Relaxed structures from a DFT study of the etch step *GaBr2 + HBr(g) → *GaBr2-Br + H (on 1 O) (HBr splitting its H-Br bond; once the site has reacted with 2 HBr) on bare β-Ga2O3(010)

They can include metastable forms, forms that only their symmetry keeps from distorting, and reference structures, such as a clean host or a free molecule. Many lattices were held, and may come from another functional. Learned potentials proposed many of the starting structures, and made any amorphous part.

A slab (3 Br, 48 Ga, 3 H and 72 O atoms), relaxed in r2SCAN+rVV10 with the first 40 atoms held:
126
Lattice="11.595 0 0 -2.9132 11.8541 0 0 0 25" pbc="T T F"
O 1.456 0.069 6.014
O 7.253 0.069 6.014
O 1.499 3.641 6.036
O 7.296 3.641 6.036
O 4.134 3.983 6
O 9.931 3.983 6
O -1.263 7.878 6.001
O 4.535 7.878 6.001
O 1.372 8.219 6.035
O 7.17 8.219 6.035
O 1.416 11.791 6.014
O 7.213 11.791 6.014
Ga 1.415 1.8 6.404
Ga 7.213 1.8 6.404
Ga -0.049 4.481 6.366
Ga 5.748 4.481 6.366
Ga 2.92 7.38 6.366
Ga 8.718 7.38 6.366
Ga 1.456 10.06 6.404
Ga 7.253 10.06 6.404
Ga 4.34 0.983 7.488
Ga 10.137 0.983 7.488
Ga 3.006 4.064 7.471
Ga 8.803 4.064 7.471
Ga -0.135 7.796 7.471
Ga 5.663 7.796 7.471
Ga -1.469 10.877 7.488
Ga 4.329 10.877 7.488
O 0.099 5.854 7.574
O 5.896 5.854 7.574
O 2.772 6.006 7.574
O 8.57 6.006 7.574
O 0.068 2.008 7.723
O 5.866 2.008 7.723
O 2.818 2.07 7.684
O 8.616 2.07 7.684
O 0.053 9.79 7.684
O 5.85 9.79 7.684
O 2.803 9.852 7.723
O 8.6 9.852 7.723
O 4.306 0.006 9.109
O 7.275 0.008 9.089
O 1.605 3.913 9.076
O 7.377 3.92 9.143
O 4.176 4.132 9.119
O 9.977 4.113 9.062
O -1.341 7.772 9.082
O 4.485 7.751 9.071
O 1.295 7.964 9.126
O -1.417 11.833 9.097
O 7.192 11.853 9.108
Ga 1.369 1.91 9.183
Ga 7.144 1.931 9.228
Ga 0.032 4.896 9.169
Ga 5.811 4.945 9.213
Ga 2.844 6.925 9.205
Ga 8.651 6.884 9.246
O 7.119 7.953 9.184
Ga 1.564 9.941 9.24
Ga 7.381 9.943 9.309
Ga 4.32 1.072 10.613
Ga 10.111 1.071 10.604
O 0.098 2.013 10.588
O 2.793 2.116 10.604
O 8.552 2.09 10.635
Ga 8.858 4.027 10.603
Ga 2.993 4.09 10.648
Ga -0.184 7.798 10.569
Ga 5.627 7.842 10.568
O 5.93 9.741 10.629
Ga -1.409 10.803 10.621
Ga 4.393 10.779 10.559
O 5.895 2.016 10.682
O 0.15 5.936 10.669
O 0.136 9.723 10.661
O 2.79 9.878 10.728
O 5.933 5.932 10.779
O 8.645 5.936 10.827
O 2.933 6.022 10.79
O 8.594 9.9 10.837
O 1.668 0.106 12.013
Ga 1.309 1.997 12.048
O 10.187 3.913 12.03
O 4.305 0.031 12.109
O 1.653 3.868 12.057
O 4.482 11.846 12.081
O 10.134 0.121 12.152
Ga 6.992 1.844 12.234
O 4.338 3.956 12.171
Ga 0.14 4.893 12.207
O -1.208 7.723 12.231
O 4.637 7.969 12.239
Ga 1.506 9.998 12.234
O 7.456 3.729 12.3
Ga 5.974 4.856 12.308
Ga 3.063 6.992 12.376
O 1.555 8.078 12.39
Ga 8.815 6.776 12.531
Ga 7.623 10.124 12.538
O 7.51 8.113 12.741
H 3.781 4.313 12.9
Ga 9.046 3.83 13.541
Ga 4.443 10.698 13.513
Ga 0.076 7.9 13.596
O -0.005 9.818 13.551
Ga 10.676 0.992 13.718
O 0.294 5.934 13.72
Ga 5.893 7.952 13.724
O 6.028 9.934 13.663
Ga -1.169 11.265 13.731
Ga 4.828 0.453 13.843
O 0.697 1.816 13.777
O 6.042 1.754 13.82
O 3.2 5.879 13.815
O 5.855 5.947 13.795
O 8.839 5.59 13.905
O 2.7 10.545 13.922
O 8.618 10.965 14.033
O 9.228 2.099 14.079
H 4.93 5.829 14.139
O 3.102 0.479 14.668
H 2.736 1.352 14.894
Ga 1.744 5.664 14.876
Br 1.003 7.78 15.912
Br 4.926 8.1 15.85
Br 1.87 3.92 16.319
